DFT results

Si dangling bond back-bonded to two C and one O near the SiO2/3C-SiC(001) interface, 0.7 Å into the 3C-SiC from interface 1, total charge 0, reaction: Si• + H2 → Si-H + H | HISS (remark: one path at one site in one model; the same calculation in HSE06 missed its lab check) | energy of the reaction-path starting point relative to the neutral dangling bond and H2 at infinite separation 0.25 eV | apparent reaction barrier measured from the isolated neutral dangling bond and gaseous H2 0.93 eV | final-state energy, E_FS, with the bare neutral dangling bond and H2 in the gas phase as the energy zero 0.82 eV | ΔE_rxn (separated reactants → separated products) 0.65 eV